Calculated properties

With PBE0@PBE, we obtain for GeC (R-3m) a computed direct gap Eg,dir of 3.381 eV.

With SevenNet-l3i5+D3(BJ) (machine-learned potential), we obtain for a two-dimensional crystal of VS2 (biaxial in-plane strain ε = +3%) a strain energy of 20.53 meV/atom and an avg. in-plane σ2D (tension > 0) of 3.664 N/m.

Calculations on ZrSSe (P2/m, no. 10) with optB88-vdW yield an atomic volume of 24.2 Å³ per atom.

With SevenNet-l3i5+D3(BJ) (machine-learned potential), we obtain for W2SSe3 (P-3m1, no. 164) (P-3m1-ordered, unlike-pair fraction 5%) a formation energy per atom of -0.66 eV/atom.

With r2SCAN meta-GGA, we obtain for TaCuAl (Cmmm, no. 65) a D(E) averaged from about 0.2 eV below to about 0.2 eV above EF of 0.368 states/eV per atom.

With PET-MAD-S 1.6 (machine-learned potential), we obtain for Zn4SeTe3 (R3m, no. 160) (uniaxially strained by -0.75% along [0001]) a strain energy of 0.409 meV/atom and a uniaxial normal stress (compression negative) of -0.632 GPa.

Calculations on Hf2InC MAX phase (uniaxially strained by +1.2% along [1-100]) with SevenNet-0 (machine-learned potential) yield an atomic volume of 18.0 Å³ per atom.

Calculations on AgHF2 (R-3m, no. 166) with GW (G0W0@PBE) yield a computed direct gap Eg,dir of 4.551 eV.

With DFT (PBE), we obtain for a two-dimensional crystal of Bi2Te3 an ionization potential (IP) of 5.21 eV.

Calculations on T2-V5B2Si (uniaxially strained by +2.4% along [100]) with WC yield a computed bandgap of 0.00 eV.

Calculations on HfGeSi2O8 (Immm, no. 71) with DFT (PBEsol) yield a wavenumber of the lowest-lying optical phonon at the Brillouin zone centre (negative if imaginary) of 39.36 cm^-1.

With revPBE+D3(BJ), we obtain for Sr2BN2Br (R-3m, no. 166) ((0001) biaxial strain, ε = -2%) an atomic volume of 20.9 Å³ per atom.

Calculations on Na6CdI8 (Fm-3m, no. 225) with PBE+D3 (remark: doubtful) yield a mh* (harmonic average over directions) of 1.917 m₀.

With DFT (PBE), we obtain for Cd2SnS2Se (P3m1, no. 156) a C33 of 28.54 GPa, a C44 of 14.43 GPa, a ν_VRH of 0.342, a longitudinal wave velocity of the polycrystalline aggregate of 3.023 km/s, an isotropic aggregate VS of 1.481 km/s and a Debye temperature (elastic) of 162.1 K.

Calculations on SnSi6C (Cm, no. 8) with PET-OMat-S (machine-learned potential) yield a GH of 52.76 GPa, a Young's modulus (Voigt–Reuss–Hill average) of 132.5 GPa, a ν_VRH of 0.256, a longitudinal wave velocity of the polycrystalline aggregate of 6.971 km/s, an isotropic aggregate VS of 3.993 km/s and a Debye temperature (elastic) of 497.0 K.

Calculations on SmSbTe (P4/nmm) (+1.5% shear strain between [110] and [001]) with HSE06 hybrid DFT yield a computed bandgap of 0.00 eV.